Computed values

According to DFT (PBEsol), a neutral silver vacancy (V(Ag)) (site 4 of 5) in Au5Ag7 intermetallic (Pmm2, No. 25) (calculated in a cell of 36 atoms) has a density of states within about 0.4 eV of the Fermi level of 0.281 states/eV per atom. According to HSE06 hybrid DFT, wurtzite-stannite HgCu2SiSe4 has a calculated widest gap near the Fermi level of 1.083 eV and a calculated gap between filled and empty levels of 1.083 eV. According to MS-B86bl, a neutral zinc-on-mercury antisite defect (Zn(Hg)) (site 1 of 3) in cadmium mercury zinc selenide (CdHg3ZnSe5) (Imm2, No. 44) (30-atom cell, μi = μi(pure element)) (remark: doubtful: it includes the strain energy of another functional's geometry) has a formation energy of -0.91 eV. At the r2SCAN meta-GGA level, the (101) facet of MgSc3Fe2 intermetallic (P4/mmm, No. 123) (film thickness 11.9 Å) shows a density of states within about 0.2 eV of the Fermi level of 0.794 states/eV per atom, a spin polarisation near the Fermi level of -7.04 % and a largest spin moment on one atom of 2.889 μB. According to WC, silver aluminum tin selenide (AgAlSnSe4) (Imma, No. 74) has a calculated gap between filled and empty levels of 0.036 eV. At the BLYP level, Au2AgSn intermetallic (P4/mmm, No. 123) shows a density of states within about 0.4 eV of the Fermi level of 0.301 states/eV per atom. According to r2SCAN+D3(BJ)-ATM+SOC, Cu substituting for Mg in BaCa2Mg (P4/mmm) (1 in 8) has a substitution energy of 0.48 eV. At the HSE06 hybrid DFT level, Pd2OCl2 (I41/amd, No. 141) shows a calculated band gap of 2.49 eV.